Computed values

An In atom (bonded to 5 O at 2.03 to 2.18 Å) in amorphous In-Ga oxide (In:Ga = 2:1) (defect-free, quenched sample 4) was studied in LAK on r2SCAN geometries (remark: such values missed their lab check, which had only other elements; a learned potential made the glass), where its ¹¹⁵In quadrupole coupling C_Q (eQV_zz/h) equals -220 MHz.
Within rev-vdW-DF2, S in a subsurface interstitial site below the Si-terminated (021) surface of C49-TiSi2 (axes a < c < b, 1.2 S atoms/nm², most stable site up to 2.37 Å deep) (remark: the real surface would probably be partly covered by its own adatoms; a host atom moved far off its site; metastable, as a structure with a displaced host atom lies over 1 eV lower) is found to have a frozen-host frequency of the lowest-lying of the three vibrational modes of the sulfur atom of 170 cm-1, a vibrational wavenumber of S in the frozen host (intermediate mode of three) of 288 cm-1 and a S local vibrational mode (LVM) frequency, highest of three, host frozen of 407 cm-1.
Within HSE06 ΔSCF, an O atom (bonded to 3 Al at 1.76 to 2.08 Å; 4.8 Å from the defect's centre; 3.5 Å into the amorphous Al2O3 from the other interface) at an O vacancy (charge 0; 5.4 Å into the amorphous Al2O3 from the interface) in a stack of amorphous Al2O3 on the (-201) surface of β-Ga2O3 (remark: atoms' shifts narrowly missed their lab check; one small model of the interface; the glass has partly ordered; includes this model's interface dipole) is found to have a core-level O 1s binding-energy shift relative to the mean line inside the β-Ga2O3 without the defect of -0.19 eV.
Within binary-encounter-Bethe (BEB) theory on G0W0 levels//ωB97X-D3(BJ), gaseous Si(GeH3)F3 (name: trifluoro(germyl)silane) (remark: not checked against measurements) is found to have an incident electron energy at maximum ionization cross section of 87 eV.
An F atom (bonded to B; one of 3 alike) of intact adsorbed BF3 on Si(100)(2×1) with 0.5 ML NH2 and 0.5 ML H paired on each dimer, with NH2 confined to one side of the row (at a coverage of 0.85/nm²) was studied in PBEsol ΔSCF on r2SCAN+rVV10 geometries (remark: not checked against measurements), where its F 1s binding energy shift relative to F bonded to B in gas-phase BF3 equals -4.78 eV.
layered hexagonal (held flat) GaN with Li on 4.17% of the cation sites and Ti on 8.33% of the cation sites (stress-free, one quasi-random Ga42Ti4Li2N48 cell) was studied in r2SCAN+rVV10, where its Ga effective coordination number equals 3.7, its mean bond length around Ga equals 1.950 Å, its Ti effective coordination number equals 4.1, its mean bond length around Ti equals 1.959 Å, its Li effective coordination number equals 3.6 and its mean bond length around Li equals 2.029 Å.
Within r2SCAN+rVV10, the etch step (*O)3Si(OH) + HCl(g) → (*O)3SiCl + H2O(g) (HCl replacing OH) on amorphous SiO2 with 2.1 OSiMe3 and 2.1 OH per nm² (at the Si that starts bonded to O at 1.60, O at 1.61, O at 1.62 and O at 1.65 Å, whose 1.62 Å bond breaks, 1.45 nm² cell) (remark: one patch of a glass that a learned potential made; one site of one small amorphous model) is found to have a change in perpendicular dipole moment per cell from the starting surface to the end of the step (positive towards the vacuum, any evolved gas removed) of 0.07 e Å.
The etch step (*N)2(*NH)SiF + COF2(g) → (*N)2SiF2 + *NH(COF) (COF2 breaking the Si-N back bond (to *NH)) on non-crystalline Si3N4 with areal densities of 4.3 fluorine atoms/nm² and 4.3 NH groups/nm² (Si site with initial bond lengths Si-F 1.59 Å and Si-N 1.69, 1.80, 1.84 Å, breaking the 1.69 Å bond, 1.16 nm² cell) was studied in HSE06-D3(BJ)//r2SCAN+rVV10 (remark: not checked against measurements; one patch of a glass that a learned potential made; one site of one small amorphous model; the surface is metastable, as it has a lower form), where its adsorption energy E_ads before reaction (negative = exothermic) equals -0.36 eV.